DFT results

BeLiVO4 (I-4)
functional: DFT (LDA)
remark: doubtful
harmonic average of the effective mass of holes over crystal directions: 4.833 mₑ